rev-vdW-DF2 gives the band of the Zr-O stretch of OH bonded to Zr (the lower in wavenumber of 2 such; 2 modes per cell) at the reacting site before the step Zr-O-H* + Hf(NMe2)4 → Zr-O-Hf(NMe2)3* + HNMe2 (earlier: ZrCl4 binds at O-H and loses Cl as HCl, then H2O replaces the grafted group's Cl with OH, releasing HCl (three times)) on alpha-cristobalite SiO2 (101) surface carrying 4.9 × 10¹⁴ single silanols/cm² (cell covering 1.6 square nanometres) a mean bond distance of the stretching bonds of 2.034 angstrom.